DFT results

compound & system & method & remark & result \\
\hline
H out-diffusion at the W(100) surface & 1.2 hydrogen atoms per square nanometer, reaching the best surface site from the best buried site no deeper than 2.15 Å & RPBE on rescaled rev-vdW-DF2 geometries & the same calculation in rev-vdW-DF2 missed its lab check & E$_{a}$ (overall, without ZPE) 0.00 eV \\
α-cristobalite SiO2(101) with 4.9 single silanols per nm² & etch step (*CH2)(*O)2SiF + HF(g) + NH3(g) → (*CH2)(*O)SiF2 + *OH + NH3(g) (HF breaking the Si-O back bond, with NH3 as the proton's relay; CH2 in place of one of the site's O neighbours), 1.63 nm² cell & r2SCAN+rVV10 & this method missed its lab check on barriers; a better way to the gas may need less; a higher saddle may lie on the way; a proton is already shared or passed in the adsorbed state & overall activation energy (maximum energy rise from any state to any later state, desorption included) 2.01 eV \\
inward diffusion of O at the Al/Ru-terminated RuAl(110) surface & 1.3 O atoms/nm², from its most stable site on the surface to that up to 2.15 Å deep & RPBE on rescaled rev-vdW-DF2 geometries & not checked against measurements & E$_{a}$ (overall, without ZPE) 2.33 eV \\
GaN(10$\bar{1}$0) with NH$_{2}$ on every surface Ga and H on every surface N, one per atom & reaction N-H* + Ga(NMe2)3 → N-Ga(NMe2)2* + HNMe2 (first ligand exchange), lateral cell area of 0.99 nm² & r2SCAN+rVV10 & this method missed its lab check on barriers; the path ends above the lowest product, and the step's own rise may be far lower & overall activation energy, largest rise from any state to a later one, with desorption included 1.89 eV \\
AlN(0001), with OH on three in four of the top Al atoms and H2O on the rest & etch step *Al + *OH + HBr(g) → *Al-Br + H2O(g) (HBr turning OH into H2O), 1.00 nm² cell & rev-vdW-DF2//r2SCAN+rVV10 & not checked against measurements; a higher saddle may lie on the way; includes a rearrangement after desorption; other bonds change too; the polar slab has an unscreened field; the saddle covers only a later part of the step; the saddle may be that of another motion; the surface is metastable, as it has a lower form & overall activation energy (maximum energy rise from any state to any later state, desorption included) 0.52 eV \\
ZnF$_{2}$(110) carrying one additional ZnF$_{2}$ formula unit & ligand transfer F* + SiCl2(CH3)2 → Cl* + SiFCl(CH3)2, which hands Cl to the added Zn atom (originally bonded to 5 F), A = 1.65 nm² per surface cell & r2SCAN+rVV10 & this method missed its lab check on barriers; the product has a lower form & overall energy barrier, desorption included (largest energy rise from any state to any later state) 1.34 eV \\
C out-diffusion at the Ti(0001) surface & carbon at 1.9 atoms per nm², moving from its lowest energy minimum at depths of 2.15 to 4.3 Å to its lowest at depths up to 2.15 Å & BEEF-vdW on rescaled rev-vdW-DF2 geometries & the same calculation in rev-vdW-DF2 missed its lab check; magnetic, but relaxed without spin; a whole plane shifted sideways, so it may depend on the slab's size & E$_{a}$ (overall, without ZPE) 1.69 eV \\
Ge(100)-(2×1):H, one H per surface dimer atom & reaction Ge-H* + Hf(NEtMe)4 → Ge-NEtMe* + HfH(NEtMe)3 (ligand's swap with surface hydrogen), lateral cell area of 1.28 nm² & r2SCAN+rVV10 & not checked against measurements & overall activation energy, largest rise from any state to a later one, with desorption included 1.64 eV \\
H out-diffusion at the Rh(100) surface & 15.5 hydrogen adatoms per square nanometer (9 per cell), all left on the surface but the most weakly bound, which reaches its best buried site no deeper than 2.15 Å from its best site 2.15 to 4.3 Å down & RPBE on rescaled rev-vdW-DF2 geometries & not checked against measurements & E$_{a}$ (overall, without ZPE) 0.42 eV \\
hydroxylated α-Al$_{2}$O$_{3}$(0001) with 15.3 bridging OH per nm² & reaction O-H* + Al(acac)3 → O-Al(acac)2* + Hacac (first ligand exchange), lateral cell size 1.37 nm² & rev-vdW-DF2//r2SCAN+rVV10 & r2SCAN+rVV10 missed its lab check on barriers; a higher saddle may lie on the way; other bonds change too & overall activation energy (maximum energy increase from any state to any later state, including desorption) 1.39 eV \\
(100)-oriented Si$_{0.5}$Ge$_{0.5}$ with a 2×1 surface whose dimer atoms each carry one H & etch step (*Ge)2(*SiH)Ge• + Cl2(g) → (*Ge)2(*SiH)GeCl + Cl(g) (the dangling bond taking Cl from Cl2), 1.22 nm² slab model & HSE06-D3(BJ)//r2SCAN+rVV10 & this method missed its lab check on barriers; no saddle was found; one random arrangement of the alloy; other bonds change too; semilocal DFT tends to lower or remove radicals' barriers; the barrier from the intact adsorbed state is unknown & overall activation energy (maximum energy rise from any state to any later state, desorption included) 1.60 eV \\
six-coordinate site of α-AlF$_{3}$(01$\bar{1}$2) & ligand transfer F* + Al(C2H5)3 → C2H5* + AlF(C2H5)2, which hands C2H5 to a top Al atom (originally bonded to 6 F), A = 1.92 nm² per surface cell & HSE06-D3(BJ)//r2SCAN+rVV10 & r2SCAN+rVV10 missed its lab check on barriers; a higher saddle may lie on the way; a lower path may exist; a more strongly bound state lies off this path; the product has a lower form & overall energy barrier, desorption included (largest energy rise from any state to any later state) 2.82 eV \\
fluorinated wurtzite ZnO(10$\bar{1}$0) with 11.9 F/nm² & ligand transfer F* + AlF(CH3)2 → CH3* + AlF2(CH3), which hands CH3 to a top Zn atom (originally bonded to 4 F and 1 O), A = 1.34 nm² per surface cell & RPBE//r2SCAN+rVV10 & r2SCAN+rVV10 missed its lab check on barriers; a higher saddle may lie on the way; a more strongly bound state lies off this path; the surface is metastable, as it has a lower form & overall energy barrier, desorption included (largest energy rise from any state to any later state) 0.87 eV \\
non-crystalline HfF$_{4}$ & ligand transfer F* + Al(C2H5)3 → C2H5* + AlF(C2H5)2, which hands C2H5 to a top Hf atom (originally bonded to 6 F), A = 1.39 nm² per surface cell & RPBE//r2SCAN+rVV10 & r2SCAN+rVV10 missed its lab check on barriers; a higher saddle may lie on the way; a lower path may exist; a more strongly bound state lies off this path; one site of one small amorphous model & overall energy barrier, desorption included (largest energy rise from any state to any later state) 0.59 eV \\
N out-diffusion at the Ru(10$\bar{1}$1) surface & nitrogen at 1.5 atoms per nm², moving from its lowest energy minimum at depths of 2.15 to 4.3 Å to its lowest at depths up to 2.15 Å & rev-vdW-DF2 & this method missed its lab check & E$_{a}$ (overall, without ZPE) 1.20 eV; zero-point energy correction to the barrier 0 eV; pre-exp. factor (300 °C) 5.8e+12 s⁻¹ \\
outward diffusion of O at the Al-terminated γ-TiAl(110) surface & indices of the four-atom cell, the most weakly bound atom of an adsorbed layer of 10.2 O atoms/nm² (7 per cell), with the others left on the surface, from its most stable site up to 2.15 Å deep to that on the surface & rev-vdW-DF2 & not checked against measurements; metastable, as a structure with another adatom moved lies lower; a lower minimum on the inner side makes the barrier from there higher; the saddle leads to a state with another adatom moved & E$_{a}$ (overall, without ZPE) 0.61 eV; zero-point energy correction to the barrier -0.03 eV; pre-exp. factor (300 °C) 8e+12 s⁻¹ \\